Calculated properties

[HSE06] Cu2CdGeTeSe3 (space group Cm, no. 8): calculated bandgap energy = 0.79 eV
[r2SCAN] LiMgH3 (space group R-3, no. 148): total magnetic moment per atom = 0.00 μB/atom
[r2SCAN] TaOs2 (space group I41/amd, no. 141): mass density = 20.32 g/cc, energy above the lowest-energy combination of other phases = 37 meV per atom, atomization energy per atom = 8.29 eV per atom, N(E_F) = 0.68 per eV per atom
[r2SCAN+U] Au2ZrTiO5 (space group P-1, no. 2): formation energy from the elements = -2.31 eV per atom
[a learned potential, on a structure that the potential relaxed and DFT didn't] KAgFeCrV2O9 (space group P21/m, no. 11): volume after relaxation with a machine-learning interatomic potential instead of DFT = 15.75 Å³ per atom, E_f (MLIP energy and geometry, not DFT-relaxed) = -2.018 eV per atom, ΔE_MLIP vs. competing phases (MLIP-relaxed, not DFT-relaxed) = 73 meV per atom
[r2SCAN] LaRhB (space group C2/m, no. 12): formation energy from the elements = -0.43 eV per atom
[r2SCAN+rVV10] MnCuZnP2 (space group P42/nmc, no. 137): formation energy from the elements = -0.24 eV per atom
[r2SCAN] Ba2CuTiN3 (space group P4/nmm, no. 129): mass density = 5.77 g/cc, atomization energy per atom = 4.89 eV per atom, N(E_F) = 0.028 per eV per atom
[r2SCAN+rVV10] RbMgScF6 (space group Imma, no. 74), no spin: mass density = 3.13 g/cc, atomization energy per atom = 5.23 eV per atom
[AFQMC on cohesion (with the RPA's size correction)] HgZnSe2 (space group R3m): atomisation energy per atom calculated with AFQMC = 2.33 eV per atom, correlation share of E_coh = 49 %
[r2SCAN+U] LiNiO2 (space group I41/amd): largest site-resolved magnetic moment = 0.98 μ_B, μ_0M_s = 0.00 T, lowest energy among non-FM spin configurations, referenced to FM = -6.9 meV per magnetic atom
[r2SCAN] cubic perovskite SrCrO3 (space group Pm-3m): shear modulus G = 113.7 GPa, modulus of elasticity in tension = 285 GPa
[r2SCAN] In2MoO3 (space group P-1, no. 2) (remark: the magnetic order is undecided): total magnetic moment per atom = 0.00 μB/atom
[r2SCAN] Mn4Ni7Zn (space group P4/mmm, no. 123): atomic volume = 11.6 Å³ per atom
[HSE06] Pr2B4O8ICl (space group P-1, no. 2) (remark: 4f levels left out): calculated minimum direct band gap = 3.88 eV
[r2SCAN] Zn2InO4 (space group P2/m, no. 10): formation energy from the elements = -1.54 eV per atom